Br/1H-WSe2 (one Br atom, pristine free-standing monolayer) / transition-state theory on RPBE-D3(0) on r2SCAN+rVV10 geometries (remark: not checked against measurements; bonds of the sheet break open; new bonds form within the sheet; the atom probably desorbs more easily than it passes; rough, by a factor of ten or more; no tunnelling) / decimal logarithm of the 25 °C crossing rate in s⁻¹ over the through-sheet barrier from the as-landed state -125.1 / decimal logarithm of the 400 °C crossing rate in s⁻¹ over the through-sheet barrier from the as-landed state -49.1
one Ne atom on free-standing monolayer 1H-MoS2 with a vacancy of one Mo and all its six S neighbours / transition-state theory on RPBE-D3(0) on r2SCAN+rVV10 geometries (remark: not checked against measurements; the empty opening is metastable; rough, by a factor of ten or more; no tunnelling) / log10 of the crossing frequency in s⁻¹ through a single pore from the gas at 1 bar, 25 °C -1.0 / log10 of the crossing frequency in s⁻¹ through a single pore from the gas at 1 bar, 400 °C 3.4
single hydrogen atom on an unsupported h-BN monolayer missing one nitrogen atom, two-sided asymmetry of the relaxed defect, with one side defined as upper / transition-state theory on RPBE-D3(0) on r2SCAN+rVV10 geometries (remark: not checked against measurements; only between two bound sites, not for getting free; leaving the opening costs more; rough, by a factor of ten or more; no tunnelling) / log₁₀ of the TST rate in s⁻¹ for crossing the sheet, starting where a guest arriving from above lands, 25 °C -19.8 / log₁₀ of the TST rate in s⁻¹ for crossing the sheet, starting where a guest arriving from above lands, 400 °C -1.4
one Br atom on free-standing monolayer 1H-WS2 with two S vacancies, one in each face and as close as they can be / transition-state theory on RPBE-D3(0) on r2SCAN+rVV10 geometries (remark: not checked against measurements; bonds of the sheet break open; new bonds form within the sheet; an electronic state is unsure; the atom probably desorbs more easily than it passes; rough, by a factor of ten or more; no tunnelling) / decimal logarithm of the 25 °C crossing rate in s⁻¹ over the through-sheet barrier from the as-landed state -70.0 / decimal logarithm of the 400 °C crossing rate in s⁻¹ over the through-sheet barrier from the as-landed state -24.1
single Br atom on suspended graphene containing a Stone–Wales defect / transition-state theory on HSE06-D3(BJ) on r2SCAN+rVV10 geometries (remark: not checked against measurements; bonds of the sheet break open; the atom probably desorbs more easily than it passes; rough, by a factor of ten or more; no tunnelling) / decimal logarithm of the 25 °C crossing rate in s⁻¹ over the through-sheet barrier from the as-landed state -115.8 / decimal logarithm of the 400 °C crossing rate in s⁻¹ over the through-sheet barrier from the as-landed state -45.1
isolated F atom on unsupported monolayer WS2 (1H phase) with one upper-surface S vacancy / transition-state theory on r2SCAN+rVV10 (remark: not checked against measurements; bonds of the sheet break open; the atom probably desorbs more easily than it passes; rough, by a factor of ten or more; no tunnelling) / log₁₀ of the TST rate in s⁻¹ for crossing the sheet, starting where a guest arriving from above lands, 25 °C -91.5 / log10 of the prefactor for crossing the barrier through the sheet in s⁻¹ (from where it lands from above, 25 °C) 12.6 / log₁₀ of the TST rate in s⁻¹ for crossing the sheet, starting where a guest arriving from above lands, 400 °C -33.5 / log10 of the prefactor for crossing the barrier through the sheet in s⁻¹ (from where it lands from above, 400 °C) 12.6